delafossite AgScO2 in R-3m
functional: PBE
remark: without LO-TO splitting
top zone-centre optical mode: 608 cm-1